HSE06 hybrid DFT predicts that monoclinic CsZnInP2 [C2/m] has an E_f of -0.4 eV atom⁻¹.

HSE06+D3 gives an isolated sheet of rhombohedral CaBi2S4 [R-3m] (number of layers: 1) a mean nearest-neighbor separation of 2.761 Å, a thickness between the outermost atoms of 9.863 Å and an a of 4.009 Å.

DFT-LDA predicts that a substitutional In impurity at the Mg site in rhombohedral SrMg2Cu2Sn2 [R-3m] (1/8 substitution) (remark: doubtful: it includes the strain energy of another functional's geometry) has a substitution energy of 0.5 eV.

r2SCAN+SOC predicts that a neutral Te vacancy (site 2 of 5) in orthorhombic La2Te5 [Cmcm] (supercell of 28 atoms, under lanthanum-rich conditions) (remark: doubtful: it includes the strain energy of another functional's geometry) has a formation energy E_f of 1.2 eV.

HSE06 hybrid DFT predicts that tetragonal MnNi2Cu [I4/mmm] (remark: doubtful: it includes the strain energy of another functional's geometry) has an E_f of 0.0 eV atom⁻¹.

PBEsol+DMFT predicts that Mn substituting for Cu in CuAu-ordered CuInS2 [P-4m2] (1 in 8) has a largest lasting magnetic moment of any d shell in the paramagnetic regime of 4.761 Bohr magnetons and a maximum equal-time d-shell moment of 4.788 Bohr magnetons.

HISS predicts that an orthorhombic Ti3Pt2NiSi3(100) slab [Imm2] (film thickness 8.1 Å) has an E_vac − E_CBM of 4.0 eV.

r2SCAN meta-GGA predicts that a hexagonal Zr6Al2P(10-10) slab [P-62m] (film thickness 19.5 Å) has a mean nearest-neighbor separation of 2.786 Å, a film thickness measured between the outermost atomic centers of 17.79 Å and a shortest interatomic distance of 2.652 Å.

HSE06 hybrid DFT gives trigonal ordered Ga0.25Al0.75As [P3m1] a calculated largest gap near E_F of 1.892 eV and a calculated energy of the lowest unoccupied state relative to the highest occupied state of 1.892 eV. In experiments on Ga0.25Al0.75As (alloy, F-43m), the band gap is 2.0 eV (300 K, indirect, Schottky barrier photoresponse).

r2SCAN meta-GGA predicts that tetragonal BaPt4Al4 [I4/m] has an E_f of -1.0 eV atom⁻¹.

mTASK predicts that a substitutional Au impurity at the Zr site in Ruddlesden-Popper Ba2ZrO4 (1/5 substitution) has a net μ_spin per cell of 1 Bohr magnetons and a maximum local spin moment of 0.412 Bohr magnetons.

HSE06 hybrid DFT predicts that tetragonal CsRb2IrO4 [I-4m2] has a calculated energy of the lowest unoccupied state relative to the highest occupied state of 1.572 eV and a maximum local spin moment of 0.972 Bohr magnetons.

HSE06 hybrid DFT predicts that Ta substituting for V in Ti2V2GeSi [P4mm] (1 in 8) has a substitution energy of 0.5 eV.

DFT (PBEsol) predicts that Li substituting for Au in AuIn2 [Fm-3m] (1 in 8) has an electronic density of states near the Fermi level (within about 0.4 eV) of 0.326 states/eV per atom.

r2SCAN-L predicts that a substitutional B impurity at the Zn site in zinc-blende ZnS [F-43m] (1/27 substitution) (remark: doubtful) has a net μ_spin per cell of 0.249 Bohr magnetons and a maximum local spin moment of 0.035 Bohr magnetons.

vdW-DF-C09 predicts that a tetragonal BaMgAu2Ga(100) slab [I-4m2] (film thickness 4.4 Å) (remark: doubtful) has an electronic density of states near the Fermi level (within about 0.2 eV) of 0.423 states/eV per atom.